Compound	Symmetry	Case	Functional	Mean density of states in a window of roughly ±0.2 eV centred on E$_{F}$ [states/eV per atom]
Sc$_{3}$Zr	No. 194	(0001)-oriented surface, 5.1 Å film	PBEsol	1.827
Y$_{3}$Cu	No. 123	(110)-oriented surface, 4.9 Å film	r²SCAN+SOC	1.470